Formula  Space group  Method  net magnetisation per magnetic atom with non-collinear spins allowed [μB]
Fe₄MnCaO₈  R3m, #160  r2SCAN+U  0.00
FeI  F4̄3m, #216  r2SCAN+U+rVV10  0.00
Cu3FeRh4O9  P-6m2  r2SCAN+U+rVV10  0.00
RuBa₃O₆  P2₁/c, #14  r2SCAN  0.00
V₃TiO₈  P1, #1  r2SCAN+U  1.00
RuScSr₂O₆  P2₁/c, #14  r2SCAN  0.00
MnO  P42/mnm  r2SCAN+U  0.00
AlIn₄Fe₆MnO₁₈  Amm2, #38  r2SCAN+U+rVV10  0.00
HfMnN₂  I4₁/amd, #141  r2SCAN  4.51
RuCuO₂  P2₁/m, #11  r2SCAN+U  0.00
TcMoLi₂O₆  R3, #146  r2SCAN+U  0.00
MoV₃O₆  R3, #146  r2SCAN+U  0.00